First-principles data

InBAl3Sb5 (Imm2); PBEsol (remark: without LO-TO splitting); maximum zone-center phonon frequency (no LO-TO splitting): 458 cm^-1
LaHBr2 (P63/mmc); rVV10 (remark: without LO-TO splitting); maximum zone-center phonon frequency (no LO-TO splitting): 997 cm^-1